Crystal; Symmetry; Theory; Compression modulus [GPa]
cubic ordered Ta₀.₂₅Nb₀.₇₅; Fm-3m; r2SCAN meta-GGA; 182
orthorhombic TaRu₂; Pnma; r2SCAN meta-GGA; 280
tetragonal Cu₂CdSiS₄; I-42m; r2SCAN meta-GGA; 82
tetragonal Mg₆VO₈; I4/mmm; r²SCAN+U; 149